Simulation summary

DFT-r2SCAN gives Be3Ni3P [R3m] a net spin moment of 0.00 μB per atom.

r²SCAN with the coupling to phonons gives Ti2MoZn [P4/mmm] (spin-orbit: if heavy) a γ (r2SCAN, with SOC correction if any) of 14.25 mJ/(mol K²).

strained cells' stresses (r²SCAN) predicts that TiCu4Se4 [P-43m] (temperature: 300, bands: hse06, carriers: electrons, doping: 19) has a longitudinal modulus used as AMSET input of 114 GPa.

r²SCAN+U gives Cu3CaO4 [Pm-3n] a r2SCAN+U BTE phonon MFP at 50% thermal conductivity accumulation at 300 K of 57.9 nm, a r2SCAN+U BTE 4ph share of heat-carrying phonon scattering at T = 300 K of 4.0 % and a r2SCAN+U isotope effect P = κ_pure/κ_nat − 1 on the lattice thermal conductivity at 300 K of 2.8 %.

DFT-r2SCAN gives V2LaSr2O7 [I4/mmm] a B0 of 166 GPa.

Boltzmann equation in the hybrid HSE06 predicts that Cu2GeO3 [C2/m] (temperature: 300) has an average lattice thermal conductivity at 300 K from the Boltzmann transport equation (HSE06) of 11.00 W/(m·K), a HSE06 Boltzmann-transport lattice thermal conductivity κl along the poorest-conducting direction at 300 K of 5.71 W/(m·K), a lattice thermal conductivity anisotropy ratio κ_max/κ_min at 300 K (BTE, HSE06) of 2.88, a mean ratio of phonon linewidth to phonon frequency at 300 K from the Boltzmann equation with HSE06 force constants of 1.75 % and a coherence fraction κC/κL at 300 K (HSE06, BTE) of 2.58 %.

at 0 K, r²SCAN predicts that NaSi2As3 [Cc] has a maximum rij^S of 19.64 pm/V, a clamped (n³r)_max of 818.8 pm/V and a max. n³r^S/ε (ε parallel to the field) of 52.96 pm/V.

DFT-r2SCAN gives MgZn4O5 [P21] a B0 of 144 GPa.

Eliashberg theory (on r²SCAN's linear response, with PBEsol's spin-orbit correction) predicts that Al2Au2Y [P4/nmm] (spin-orbit: if heavy) has a clean-limit coherence length (r2SCAN, with any SOC correction) of 1419 nm and an electron–phonon coupling constant times mean square phonon energy (r2SCAN, including any spin–orbit correction) of 140 meV².

DFT-r2SCAN predicts that the (111) surface of HfSnO4 [P21212] has a surface energy σ of 1.50 J/m^2.

DFT-r2SCAN gives Ru2Ta4C [Fd-3m] a ρ of 14.82 g cm⁻³, an energy above the lowest-energy combination of other phases of 64 meV/atom, a cohesive energy of 7.91 eV per atom and a density of states at the Fermi energy of 0.91 per eV per atom.

DFT-r2SCAN gives Au4Pd4Sm [I4/mmm] (remark: 4f moments left out) a net spin moment of 0.00 μB per atom.

DFT-PBEsol predicts that TaNbO3F3 [R3m] has a B0 of 156 GPa.

DFT-PBEsol gives LiZn2GeO4 [I-42m] an ω_log of 27.5 meV, a clean-limit London penetration depth of 79 nm, a ξ0 (clean limit) of 51 nm, a Fermi-surface variation of the superconducting energy gap Δ of 22 % and a twice the first moment of the Eliashberg function α²F(ω) of 733 meV².

DFT-r2SCAN predicts that the (310) surface of La3Cu3Bi2Sb2 [I213] has a surface energy σ of 0.97 J/m^2.

DFT-r2SCAN gives the (0 1 0) surface plane of SnIn2BeAs2P2 [Fmm2] a surface energy σ of 0.71 J/m^2.

DFT-HSE06 gives Hg5CuCsAs4Se12 [I-4] a theoretical VBM–CBM gap of 1.92 eV.

DFT-r2SCAN predicts that the (0 1 2) surface plane of SnRuMn [Pnma] has a surface energy σ of 1.31 J/m^2.

DFT-r2SCAN predicts that Hf8O15 [P1] has a net spin moment of 0.00 μB per atom.

Boltzmann equation in r²SCAN+rVV10 gives lead tetrafluoride [I4/mmm] (temperature: 300) a r2SCAN BTE mode-averaged phonon linewidth normalized by frequency at 300 K of 8.68 %.

Boltzmann equation in PET-MAD, on a structure that the potential relaxed and DFT didn't predicts that indium antimonate [I41md] (temperature: 300) has a κC/(κP + κC) at 300 K (phonon BTE, ML potential) of 2.23 %, a Γ_4ph/Γ_total of heat-carrying modes (300 K, BTE, ML potential) of 5.1 %, a phonon MFP at 50% of cumulative κL at 300 K from the Boltzmann transport equation with an MLIP of 54.5 nm, a κ_lat (a axis, 300 K, MLIP-BTE) of 13.93 W/(m·K), a MLIP-based phonon thermal conductivity in the b direction at 300 K from Boltzmann transport theory of 13.93 W/(m·K) and a lattice thermal conductivity along [001] at 300 K obtained by solving the BTE with MLIP force constants of 23.02 W/(m·K).

DFT-HSE06 gives lithium borocarbide [P63/mmc] a net spin moment of 0.00 μB per atom.

r²SCAN+rVV10 predicts that the (331) surface of MgPo [F-43m] (remark: may be polar) has a surface energy σ of 0.52 J/m^2.

r²SCAN+U gives Ni2SrF6 [P-31m] a ΔHf of -2.94 eV per atom.